DFT results

cubic Ga2Co3CrV2 [#224] | r2SCAN | V/N 11.9 Å3/atom
tetragonal Ni2Th3B2C3 (112) surface [#139], no spin | r2SCAN | specific surface energy 1.30 J/m²
monoclinic Mo2Nb6Hf (11-3) surface [#12] | r2SCAN | E_vac − EF 4.52 eV
orthorhombic OsPr3Si [#69] | r2SCAN | calculated density 8.17 g cm⁻³ | decomposition energy ΔEd (compound minus competing phases) 153 meV atom⁻¹ | total DOS at the Fermi energy 0.76 per eV per atom
monoclinic WNiO4 [#13] | DFT (HSE06) | bandgap of the HSE06 calculation used as input to G0W0 3.98 eV
monoclinic Al4SiO8 [#12] | diffusion Monte Carlo on cohesion (with LDA's fixed nodes) | DMC atomization energy per atom 6.42 eV per atom
orthorhombic AlZn3Ti4 [#47] | r2SCAN | G 68 GPa | tensile modulus 170 GPa
pyrochlore iridate Ir2Y2O7, no spin | r2SCAN | bulk modulus B0 218 GPa
fingerite (V6Cu11O26) | r2SCAN+U | formation energy per atom -1.56 eV per atom
rhombohedral AgLi4F5 [#166] | AFQMC on cohesion (against r2SCAN) | AFQMC correction to the cohesive energy 0.00 eV per atom
tetragonal SnIn2Te [#122] | r2SCAN+rVV10 | calculated density 5.51 g cm⁻³ | decomposition energy ΔEd (compound minus competing phases) 21 meV atom⁻¹ | crystal binding energy relative to isolated atoms 3.02 eV per atom
tetragonal CuNi3 (112) surface [#139] | r2SCAN | specific surface energy 2.00 J/m²
orthorhombic Rh13Ni3 [#38] | r2SCAN | V/N 13.4 Å3/atom
Cu(C4H4N2)(NO3)2·2H2O [C2/c] | r2SCAN+rVV10, from the elastic constants | polycrystalline P-wave velocity VP 4.68 km s⁻¹ | polycrystalline shear wave velocity vs 2.55 km s⁻¹ | Debye temperature (TD) derived from the elastic tensor 391 K
rhombohedral Nb2HfC2 [#166] | r2SCAN | bulk modulus B0 235 GPa
NaLuTi2O6 [Pmn21], (001) surface | r2SCAN | specific surface energy 1.25 J/m²
BiInSeS2 [P21/m] | r2SCAN | magnetic moment 0.00 μB/atom
monoclinic Zr2MgO5 [#15] | derived from r2SCAN and from diffusion Monte Carlo on cohesion (with LDA's fixed nodes) | E_coh/V (DMC) 0.581 eV/Å³
tetragonal Mg2BaF6 [#123] | HSE06 | calculated lowest direct bandgap 9.53 eV | calculated SOC-corrected band gap 9.38 eV
ZrNbCu [P4/nmm] | r2SCAN+DMFT at 600 K with a fixed double counting | relative DMFT spectral weight of the magnetic ions at the poorer gap edge (taken as 0 for no gap or a gap set by a wide band) 0.00 %
monoclinic Co2Sm3Ge4 [#12] | r2SCAN (remark: 4f moments left out) | highest magnetic moment on any atom 1.30 μ_B | net magnetization 0.00 T | magnitude of the spin polarization at the Fermi level 0.00 % | E(lowest non-FM order) − E(FM) -36 meV per magnetic atom
monoclinic ScCuSeS [#12] | r2SCAN | bulk modulus B0 69 GPa
monoclinic Be2MgTe3 [#9] | r2SCAN+rVV10 | calculated density 4.57 g cm⁻³ | decomposition energy ΔEd (compound minus competing phases) 45 meV atom⁻¹ | crystal binding energy relative to isolated atoms 3.46 eV per atom
Y2CoRu3 [R-3m] | r2SCAN | calculated density 8.72 g cm⁻³ | decomposition energy ΔEd (compound minus competing phases) 12 meV atom⁻¹ | crystal binding energy relative to isolated atoms 5.57 eV per atom | total DOS at the Fermi energy 0.66 per eV per atom
Ga4SnS7 [Pmn21] | r2SCAN | r2SCAN electronic dielectric constant 5.70
monoclinic YBaF5 [#15] | G0W0 with spin-orbit coupling | calculated VBM–CBM gap 11.58 eV
tetragonal BeNaAsO4 [#82] | r2SCANh | magnetic moment 0.00 μB/atom
hexagonal Fe2BaH6 [#191] | r2SCAN | calculated VBM–CBM gap 0.00 eV
monoclinic VHfO4 [#12] | r2SCAN | bulk modulus B0 151 GPa
hexagonal Ir2K3H9 [#194] | HSE06 | calculated lowest direct bandgap 3.51 eV
Cu2MgGeTe4 [I-42m], (112) surface | r2SCAN (remark: may be polar) | specific surface energy 0.40 J/m²
triclinic PbAgF6 [#2] | r2SCANh | formation energy per atom -1.79 eV per atom